Calculated properties

## KNiCoF6 [P2/m]
r2SCAN+U results
density: 3.72 g/cm^3
decomposition energy (negative if stable): 41 meV atom⁻¹

## Mn2CrO6 [P42/mnm]
r2SCAN+U results
density: 5.12 g/cm^3

## Ti3Cd5B4 [P-6m2]
r²SCAN results
density: 7.25 g/cm^3
decomposition energy (negative if stable): 9 meV atom⁻¹
E_coh per atom: 4.25 eV/atom
total DOS at the Fermi energy: 0.25 per eV per atom

## LiBaNbO4 [I-4]
PBE results
density: 4.21 g/cm^3
decomposition energy (negative if stable): 22 meV atom⁻¹
E_coh per atom: 6.01 eV/atom

## RbAgBr3 [I4/mmm]
r2SCAN+rVV10 results
density: 4.72 g/cm^3
decomposition energy (negative if stable): -18 meV atom⁻¹
E_coh per atom: 2.72 eV/atom
total DOS at the Fermi energy: 0.19 per eV per atom

## aluminum metaborate [C2/c]
PBE results
density: 2.06 g/cm^3
decomposition energy (negative if stable): 19 meV atom⁻¹
E_coh per atom: 6.61 eV/atom

## BaCaSn [P4/nmm]
r²SCAN results
density: 4.20 g/cm^3
decomposition energy (negative if stable): 11 meV atom⁻¹
E_coh per atom: 3.28 eV/atom

## PaPt2Sn2 [P21/m]
r²SCAN results
density: 12.95 g/cm^3
decomposition energy (negative if stable): 139 meV atom⁻¹
E_coh per atom: 5.48 eV/atom
total DOS at the Fermi energy: 0.61 per eV per atom

## KTiBi [P4/nmm]
PBE results
density: 5.14 g/cm^3
decomposition energy (negative if stable): 83 meV atom⁻¹
E_coh per atom: 3.07 eV/atom
total DOS at the Fermi energy: 0.66 per eV per atom

## BaSr2As2 [Pnma]
r²SCAN results
density: 3.96 g/cm^3
decomposition energy (negative if stable): 73 meV atom⁻¹
E_coh per atom: 3.55 eV/atom

## LaNiZn [P-62m]
r²SCAN results
density: 7.38 g/cm^3
decomposition energy (negative if stable): 7 meV atom⁻¹
E_coh per atom: 3.70 eV/atom
total DOS at the Fermi energy: 0.70 per eV per atom

## Heusler Cu2TiAl
r²SCAN results
density: 6.28 g/cm^3
decomposition energy (negative if stable): -19 meV atom⁻¹
E_coh per atom: 4.35 eV/atom
total DOS at the Fermi energy: 0.41 per eV per atom